First-principles data

Al2AsSb (P3m1) was studied in DFT (LDA) (remark: without LO-TO splitting), where its highest phonon wavenumber at q = 0 (without LO–TO splitting) equals 362 cm⁻¹.

Within DFT-PBEsol, SnSi2 (P3m1) is found to have a crystallographic density D<sub>x</sub> of 3.954 g/cm^3, an average nearest-neighbor distance of 2.469 Å, an a-axis length of 4.086 Å, a c of 20.32 Å and an average distance from the Sn site to its 4 nearest neighbors of 2.558 Å.